Computed values

At the PET-OMAD-S (machine-learned potential) level, Ag2Te3 (Fdd2) (+3.6% shear strain between [001] and [100]) shows an elastic strain energy of 1.775 meV per atom and a shear stress τ of 0.531 GPa.